Calculated properties

Formula; Case; Method; Remark; Isotropic part of the ⁶⁷Zn hyperfine interaction [MHz]; ⁶⁷Zn HFC tensor principal value of least magnitude [MHz]; Intermediate-magnitude principal component of the zinc-67 hyperfine interaction [MHz]; ⁶⁷Zn HFC tensor principal value of greatest magnitude [MHz]
a-InGaZnO4 (low density, 5.24 g/cc); "Zn atom (neighbours O at 1.85, 1.86 and 2.00 Å; nearest metal Ga at 2.72 Å; 4.1 Å from the defect) at an O vacancy (charge +1; the missing O was bonded to 1 In, 1 Ga and 1 Zn; nearest metals In at 1.8 Å, Zn at 2.1 Å, Ga at 2.8 Å, In at 3.0 Å and Ga at 3.3 Å)"; HSE06 on r2SCAN geometries; "not checked against measurements; a learned potential made the glass; the isotropic part lacks core polarization; this form is never the stable one in HSE06"; 21.5; 21.0; 21.1; 22.5